crystal & symmetry & case & method & remark & result \\
\hline
gas-phase ion-pair formation e⁻ + TiH(NHMe)3 → Ti(NHMe)3⁺ + H⁻ + e⁻ & - & - & r²SCAN-D4//ωB97X-D3(BJ) & not checked against measurements & thermodynamic threshold (T = 0 K) 7.76 eV \\
vacant O site in amorphous In–Zn oxide (In:Zn = 5:1) & - & independent structural model 4 with 174 atoms & HISS + transition-state theory with r²SCAN prefactors & a learned potential made the glass; not checked against measurements; corrected for the glass's own relaxation & log10 of the defect diffusion coefficient in cm²/s for charge state +2 at 100 °C -23.1; log10 of the defect diffusion coefficient in cm²/s for charge state +2 at 200 °C -18.3; log10 of the defect diffusion coefficient in cm²/s for charge state +2 at 300 °C -15.1; log10 of the defect diffusion coefficient in cm²/s for charge state +2 at 400 °C -12.9 \\
amorphous Al2O3 with 7.2 OH per nm² & - & N atom (in C8H25MoN4; bonded to 2 C and Mo; one of 2 alike) of reacted Mo(NMe2)4 (turned into C8H25MoN4 (with H from the slab, on O)), coverage 0.90 per nm² & r²SCAN+rVV10 & one small patch, and a learned potential made the glass; the surface is metastable, as it has a lower form; other products may be lower & smallest bond length d(N–C) 1.45 angstrom; longest N–C bond length 1.46 angstrom; bonded N–Mo distance 1.94 angstrom; perpendicular height above the outermost heavy atom of the adsorbate-free substrate 2.6 angstrom \\
zinc-blende ZnTe & - & F on the Te site, chemical potentials referenced to the elemental phases & HSE06 & not checked against measurements & E$_{form}$ (E$_{F}$ at midgap) -1.01 eV; preferred defect charge q with the electron chemical potential at mid-gap 1 e; formation energy at the VBM for charge state +1 -2.18 eV; formation energy at the VBM for charge state -1 0.60 eV \\
bare Ru(0001) & - & reaction TaCl5 → TaCl4* + Cl*, 1.01 nm² cell & optB88-vdW//r²SCAN+rVV10 & not checked against measurements & reaction energy from the separated reactants to the adsorbed products, with the surface annealed -4.01 eV \\
the gas-phase ion-pair formation e⁻ + TiCpH2 → TiH2⁺ (rearranged) + Cp⁻ + e⁻ & - & - & ωB97M-V//ωB97X-D3(BJ) & not checked against measurements; unsure, as CCSD(T) disagrees & thermodynamic threshold (T = 0 K) 9.16 eV \\
reaction step from Zn(C$_{2}$H$_{5}$)$_{2}$F* and MoF$_{5}$* to Mo(C$_{2}$H$_{5}$)F$_{5}$* and Zn(C$_{2}$H$_{5}$)F* on the Mo(110) facet & - & - & rev-vdW-DF2 & this method missed its lab check; a bond is so stretched that an adsorbate may be little more than its pieces; the barrier may be far too high, as the path may not begin at the reactant's lowest pose; only an estimate, as no saddle converged; a reactant or product has no intact minimum & E$_{act}$ vs. separately adsorbed reactants 0.91 eV \\
beta-Ga$_{2}$O$_{3}$ & C2/m, no. 12 & Mg on the Ga site, most favourable atomic arrangement for each defect charge & HSE06 & not checked against measurements & transition level ε(1+/0) measured from the VBM 0.41 eV; pressure derivative of the (+1/0) level position above the valence-band maximum -11 meV/GPa; pressure coefficient of the depth of the (+1/0) charge transition level below the conduction band edge 57 meV/GPa \\
amorphous SiO$_{2}$ film surface with an areal OH density of 4.1/nm² & - & tricarbonyl(trimethylenemethane)ruthenium adsorbed on a full inhibitor layer of benzotriazole (bound by benzotriazole + OH* → C6H4N3* + H2O; 2.1 per nm²), less one molecule per cell,, cell footprint 1.45 nm² & transition-state theory on rev-vdW-DF2//r²SCAN+rVV10 & not checked against measurements; one patch of a glass that a learned potential made; the reference layer relaxed to a lower form; the slab has a lower form; with estimated vibrations & activation energy for molecular desorption from the Arrhenius equation at 250 °C 0.55 eV; log10 of the rate coefficient for molecular desorption in s⁻¹ at 150 °C 11.0; log10 of the rate coefficient for molecular desorption in s⁻¹ at 250 °C 12.2; log10 of the rate coefficient for molecular desorption in s⁻¹ at 350 °C 13.1 \\
initially bare Ni(111), after adsorbing 6.4 H per nm² & - & removal of one surface atom as Ni(g), 0.62 nm² cell & r²SCAN+rVV10 & not checked against measurements; an upper bound & E$_{removal}$ (easiest site found, any ligands from the surface) 6.11 eV \\
perovskite-structured SrTiO$_{3}$ & - & I4cm phase, (001) film, biaxial strain of -2%, a ≤ b in pseudocubic notation & PBEsol & the same calculation in PBEsol on the r2SCAN+rVV10 structure missed its lab check & ε$_{∞}$,aa 6.22; electronic dielectric constant ε$_{∞}$ along b 6.22; ε$_{∞}$ (E ∥ c) 5.75 \\
reaction Pt(CH$_{2}$CHCH$_{2}$)$_{2}$* → Pt(CH$_{2}$CHCH$_{2}$)* + CH$_{2}$CHCH$_{2}$* on Si-terminated PtSi(011) (axes b < a < c) & - & - & optB88-vdW//rev-vdW-DF2 & the same calculation in rev-vdW-DF2 missed its lab check & forward barrier E$_{a}$,fwd, referenced to the adsorbed reactant 0.51 eV; transition-state energy relative to the gas-phase reactant -3.42 eV \\
amorphous In-Ga-Zn oxide (In:Ga:Zn = 1:3:2) & - & O atom (bonded to 1 In and 2 Ga; 2.54 Å from the defect) at an O vacancy holding one H (charge -1; as H on metal; the missing O was bonded to 1 In and 2 Ga; nearest metals Ga at 1.5 Å, Ga at 1.7 Å, In at 2.7 Å, Zn at 3.1 Å and In at 3.5 Å) & r²SCAN & such values missed their lab check; a learned potential made the glass; metals trap two of the electrons, and in HSE06 such forms are almost never as stable as charge +1 & ¹⁷O C_Q 4.95 MHz; quadrupole asymmetry parameter η 0.34 \\
asymmetric 27.8° grain boundary (2 -8 7)/(-10 4 1) (Σ13) in fluorite PtAl2 & - & - & RPBE & not checked against measurements; may depend on the cell's size & grain boundary formation energy 0.81 J/m² \\
InGaZnO4 & P2/m & Al on Ga's site, with its cations ordered, in its lowest form at each charge & DD-r²SCAN & not checked against measurements & defect relaxation volume for q = 0 -3.3 Å³; dE_f/dε for biaxial strain in the (001) plane, tension positive, q = 0 24 meV/%; ∂E$_{form}$/∂ε for [100] uniaxial loading with free lateral relaxation, tensile strain positive, charge 0 6 meV/% \\
Hf$_{0.5}$Zr$_{0.5}$O$_{2}$:Ga (6.25 cat%) in the monoclinic P21/c phase with compensating V_O on 1.56% of sites & - & epitaxially strained to the (111) plane of the polar phase at +3% biaxial strain, in its own lowest-energy orientation, single Hf$_{15}$Zr$_{15}$Ga$_{2}$O$_{63}$ SQS & r²SCAN+rVV10 & - & effective coordination number of Ga 5.1; mean interatomic distance from Ga to its bonded neighbors 1.993 angstrom; effective coordination number of Hf 6.6; mean interatomic distance from Hf to its bonded neighbors 2.125 angstrom; effective coordination number of Zr 6.5; mean interatomic distance from Zr to its bonded neighbors 2.135 angstrom \\
Cl_O defect in a-In-Zn-O (In/Zn = 1/3) & - & site-averaged & r²SCAN & a learned potential made the glass; not checked against measurements & O-vacancy filling reaction energy vs. ½Cl$_{2}$ (q$_{empty}$ = 0, q$_{filled}$ = +1, E$_{F}$ at CBM, favorable below zero) -2.32 eV; O-vacancy filling reaction energy vs. ½Cl$_{2}$ (q$_{empty}$ = +2, q$_{filled}$ = +1, E$_{F}$ at CBM, favorable below zero) -1.33 eV \\
solid In(C5H10NOS)3 (C5H10NOS has SMILES CCN(CC)C(=O)[S-]) & - & P$\bar{1}$ molecular crystal with 2 formula units in the primitive unit cell & rev-vdW-DF2 & - & calculated density 1.550 g cm⁻³; lowest optical phonon frequency at Γ 22 cm-1 \\
gaseous Co(acac)2 & - & acac: acetylacetonato & PBE0-D3(BJ) & - & r(Co-O) between the central atom and the ligand 1.932 angstrom; intrinsic atomic orbital charge on the central Co 1.36 e; Bader charge of the central Co atom 1.41 e \\
gas-phase dissociative ionization e⁻ + guan → (CH3)2NCNCH(CH3)2⁺ + NiPr + 2 e⁻ & - & parent molecule: the neutral radical of the N,N'-diisopropyl-2-dimethylamidoguanidinato ligand & ωB97M-V//ωB97X-D3(BJ) & not checked against measurements & thermodynamic threshold (T = 0 K) 8.66 eV \\
interstitial hydrogen in amorphous indium gallium zinc oxide (In:Ga:Zn = 3:1:1) & - & charge state q = -1, hydroxyl with r(O–In) = 2.23, 2.31, 2.32 Å and r(H···O) = 1.73 Å to the next O & r²SCAN & a learned potential made the glass; this method's wavenumbers just missed their lab check & O-H stretching frequency in the harmonic approximation 3359 cm-1; O–H distance 0.981 angstrom; Bader charge of H 0.59 e \\
amorphous SiO2 with one OH group to six Si (modelled as Si36O75H6) & - & reaction Si-OH + HF → Si-F + H2O of one molecule with one Si-OH bond, at one 1.62 Å bond picked for a low transition state, with the attacked Si bonded to 4 O, and the leaving O to 1 H and 1 Si at an angle of 118° to the bond & r²SCAN on r²SCAN+rVV10 geometries & barely checked against measurements; the glass is a bond-switching model; probably about 0.2 eV too low, to judge by coupled cluster on molecules; the highest of 2 saddles & E(TS) − E(free molecule) − E(empty glass) 0.44 eV; E$_{a}$ (from the molecule's lowest state next to the bond) 0.93 eV \\
cubic ScAl$_{3}$ & Pm$\bar{3}$m, no. 221 & vacancy-mediated La diffusion, substituting for Al, as a complex with a vacant Al site & r²SCAN & not checked against measurements; activation energies built on it missed their lab check & migration barrier in all three dimensions 2.33 eV; highest saddle-point energy for solute jumps, relative to the most stable solute–vacancy pair 2.33 eV \\
isolated neutral Ru–Cd atom pair & - & CM-frame energies, classical scattering off the repulsive wall of the lowest electronic state found & scalar-relativistic Hartree-Fock & not checked against measurements & σ$_{m}$ at 100 eV 5.25 Å²; σ$_{m}$ at 300 eV 3.26 Å²; σ$_{m}$ at 1000 eV 1.85 Å²; σ$_{m}$ at 3000 eV 1.02 Å² \\